Calculated properties

Task: estimate the GGA-PBEsol result for a 2D sheet of BiSbSeTe2 (uniaxial ε = -1.5% along the shortest lattice translation).
Answer: transverse strain in the plane 0.355 %

Task: estimate the DFT-LDA result for a 2D sheet of HfSSe (uniaxial ε = -0.8% along the shortest lattice translation).
Answer: transverse strain in the plane 0.160 %